DFT results

Task: estimate the PBEsol result for Ge6TeSe5 (Cm, no. 8) (uniaxial strain ε = +1.2% along [001]).
Answer: distance from tellurium to the furthest atom in its first coordination sphere 3.006 Å and mean lateral strain ε_lat -0.388 %

Task: estimate the PBE result for In8SeSTe6 (Cmm2) (+1.5% uniaxial strain along [010]).
Answer: distance from tellurium to the furthest atom in its first coordination sphere 2.861 Å and mean lateral strain ε_lat -0.297 %